Calculated properties

crystal & symmetry & system & theory & remark & top optical phonon [cm⁻¹] \\
\hline
rhombohedral CuF3 & No. 167 & -2.4% biaxial strain parallel to (10-10) & PET-OMAD-S+D3(BJ) (machine-learned potential) & without LO-TO splitting & 588 \\
orthorhombic ZrPd3Au2 & No. 65 & -1% biaxial strain parallel to (001) & MACE-MPA-0 (machine-learned potential) & without LO-TO splitting & 185 \\
orthorhombic Ta3Mo5 & No. 69 & - & PET-MAD-S 1.6 (machine-learned potential) & without LO-TO splitting & 229 \\
monoclinic Mg3Te2S & No. 9 & +1.5% biaxial strain parallel to (001), zero out-of-plane strain & PBEsol & without LO-TO splitting & 302 \\
HgZn4STe4 & R3m & +0.5% uniaxial strain along [1-100] & PET-MAD-S 1.6 (machine-learned potential) & without LO-TO splitting & 295 \\
trigonal ScGaWO6 & No. 163 & constrained to the ScInWO6 lattice & r²SCAN & without LO-TO splitting & 746 \\
trigonal Ni2AuSn2 & No. 156 & 9 GPa & PBEsol & without LO-TO splitting & 270 \\
K2Be2PAs & P-6m2 & - & PET-OMat-S (machine-learned potential) & without LO-TO splitting & 572 \\
orthorhombic CdZnPbO4 & No. 74 & - & PET-OMat-S (machine-learned potential) & without LO-TO splitting & 512 \\
cubic BaMoO3 & - & uniaxial [111] strain of -1% & PET-OMAD-S (machine-learned potential) & without LO-TO splitting & 546 \\
rhombohedral Nb3ReS8 & No. 160 & - & GFN1-xTB (tight binding) & doubtful: it relaxed to a cell whose proportions differ from the given one's by over 8%; without LO-TO splitting & 375 \\
Y3PdAg2 & P4/mmm & on the lattice of Y3PdZn2 & PBEsol & without LO-TO splitting & 176 \\